DFT results

| formula | space group | functional | result |
|---|---|---|---|
| CaAu2P4 | Fddd | r²SCAN | states at the Fermi level 0.026 per eV per atom |
| Cs4Pa3Si4O17 | C2/m | r²SCAN | plasma frequency 0.18 eV; rms Fermi velocity 0.20 ×10⁵ m/s; resistivity times mean free path 338 ×10⁻¹⁶ Ω m²; lowest plasma frequency 0.04 eV; highest plasma frequency 0.30 eV; resistivity times mean free path along best axis 122 ×10⁻¹⁶ Ω m² |
| Mn2NbV3O12 | C2/m | r2SCAN+U | electron effective mass 2.60 m_e |
| Ag2PdF4 | P21/c | r²SCAN | elastic constant (C11) 57.9 GPa; elastic constant (C12) 50.2 GPa; elastic constant (C13) 59.6 GPa; elastic constant (C22) 68.0 GPa; elastic constant (C23) 58.7 GPa; elastic constant (C33) 84.5 GPa |
| La2Pt2Sn | P4/mbm | r²SCAN | calculated band gap 0.0 eV |
| MgAg6Zn5 | Immm | r²SCAN | permittivity at 633 nm (ε1) -11; permittivity at 633 nm (ε2) 4.0 |
| Mg4Ag2Ga5 | P2/m | r²SCAN | states at the Fermi level 0.32 per eV per atom |
| filled skutterudite LaRu4As12 | - | r²SCAN | band centre from the Fermi level (filled shells, As 4s) -10.73 eV; electrons per atom (filled shells, As 4p) 3.3; band centre from the Fermi level (filled shells, As 4p) -3.20 eV |